First-principles data

BaSbO$_3$ (R$\bar{3}$), -1.5% equibiaxial strain in (11$\bar{2}$0) by r2SCAN => lowest zone-center optical phonon frequency (negative if imaginary) 49.31 cm⁻¹
MgY$_2$Rh (P4/mmm) by HSE06 => lowest zone-center optical phonon frequency (negative if imaginary) 83.91 cm⁻¹